Calculated properties

crystal, system, method, remark, "shift in the vacuum electrostatic potential step, Δ(V_above − V_below) [mV]", switchable vertical polarization in 2D (half the absolute difference in areal dipole density between the two states) [pC/m]
a bilayer of SnSSe (S-Sn-Se from the bottom) on HfSe2 sliding from AbC AbC to AbC BcA stacking, "sites lettered from the bottom, anions in capitals, strained to a common lattice", HSE06-D3(BJ) on r²SCAN+rVV10 geometries, not checked against measurements, -15.1, 0.067
antiparallel two-layer stack whose upper MgBr2 layer glides over the lower SnSe2 layer from AbC AcB to AbC BaC stacking order, "stacking order: bottom → top, anions: uppercase, in-plane lattices: strained to match", HSE06-D3(BJ) on r²SCAN+rVV10 geometries, not checked against measurements, -2.2, 0.010